Crystal  System  Theory  Remark  Result
Rh(CH2CHCH2)3 + BCl3 → Rh(CH2CHCH2)2Cl + BCl2CH2CHCH2 TS (ligand exchange, gas phase)  singlet path, step 1 of 2  ωB97X-D3(BJ)  -  B–C separation for the bond created by the reaction 1.64 angstrom; B-C Mayer bond order (bond formed by the reaction) 0.97
interstitial Al in p-OSG (SiCOH), CH3/Si = 2/3  charge 0, mean over cells  r2SCAN+rVV10 on r2SCAN geometries  not checked against measurements; the glass is a bond-switching model; a lower path may be missing  effective migration barrier over 10 Å, measured from the lowest site 2.45 eV
substitutional Ge at the Ni site 0.3 Å below the Ni/Si-terminated NiSi(111) surface  axes b < a < c  rev-vdW-DF2  -  height of Ge relative to the top atomic plane of the clean surface 0.42 angstrom; Ge off-centering distance 0.76 angstrom; Ge–Si NN distance 2.47 angstrom; Ge–Ni NN distance 2.73 angstrom; net charge on germanium (Bader partitioning) -0.01 e; largest shift in a host atom's position 0.43 angstrom
gaseous [Sn(NEt2)2]2  -  PBE0-D3(BJ)  -  electric dipole moment 0.22 D; E_HOMO -5.14 eV; calculated HOMO–LUMO gap 4.56 eV; zero point energy 1460.8 kJ mol⁻¹; molar entropy under standard conditions of pressure, 298 K 827 J/(mol K); harmonic wavenumber of the most intense infrared absorption 3118 cm-1
dried amorphous SiO2, with strained, exposed Si and 1.4 free OH per nm²  reaction Ge2H6 → Ge2H5* + H* (with the H going to the surface's O, opening one of the surface's Si-O bonds), 1.45 nm² cell, gas at 10 Pa  transition-state theory on HSE06-D3(BJ)//r2SCAN+rVV10  r2SCAN+rVV10 missed its lab check on sticking probabilities; one patch of a glass that a learned potential made; the slab has a lower form  Arrhenius activation energy at 250 °C, relative to the adsorbed state 1.33 eV; common logarithm of the forward reaction rate coefficient (per second, from the adsorbed state) at 250 °C -0.1; log10(k_−1/s⁻¹) for the reverse step at 250 °C -6.7; lg of the reactive collision probability at the surface at 250 °C -10.5
am-InGaZnO4  O atom (of a hydroxyl; neighbours Ga at 2.02 Å (which has 5 O), In at 2.28 Å (6 O), In at 2.33 Å (5 O); H at 0.983 Å; 0.98 Å from the defect) at interstitial H (charge +1; as a hydroxyl; nearest metals In at 2.5 Å, In at 2.7 Å, In at 2.7 Å, Ga at 2.7 Å and Ga at 2.8 Å), 1 eV broadening, energy scale calibrated to ZnO's measured peak  LAK with a full core hole on r2SCAN geometries  such values missed their lab check; a learned potential made the glass  photon energy at which the O K-edge absorption cross section first reaches 0.25 Mb 533.49 eV; centroid energy of the O K-edge absorption spectrum between 528 and 548 eV 539.40 eV; location of the 1st of 4 maxima in the O K-edge absorption cross-section 535.0 eV; position of the 2nd of 4 oxygen K-edge absorption peaks 536.8 eV; O K-edge XANES peak position (peak 3 of 4) 538.8 eV; position of the 4th of 4 absorption peaks at the O K edge 543.8 eV
Cu(111) (clean surface)  reaction RuO4 → RuO3* + O* at a full inhibitor layer of HCOOH (bound by HCOOH → CHO2* + ½ H2; 6.7 per nm²), less one molecule per cell,, 1.48 nm² cell  optB88-vdW//r2SCAN+rVV10  not checked against measurements; from a constrained structure, not a true saddle; its electronic state is in doubt; the inhibitors move aside, over an unknown barrier  apparent activation energy relative to the separated reactants -0.92 eV; transition-state energy relative to the adsorbed state 1.00 eV; change in transition-state energy due to the inhibitor (inhibited − uninhibited, most favorable site on each) 0.98 eV
amorphous Ga-Zn oxide (Ga:Zn = 5:1)  O atom (bonded to 2 Ga and 1 Zn; 3.81 Å from the defect) at interstitial H (charge -1; as a hydroxyl; nearest metals Ga at 2.6 Å, Zn at 2.7 Å, Ga at 3.1 Å, Ga at 3.2 Å and Ga at 3.3 Å)  LAK on r2SCAN geometries  such values missed their lab check; a learned potential made the glass; metals trap two of the electrons, and in HSE06 such forms are almost never as stable as charge +1; includes a lasting rearrangement of the glass  electric quadrupole coupling constant C_Q of the O-17 nucleus 5.15 MHz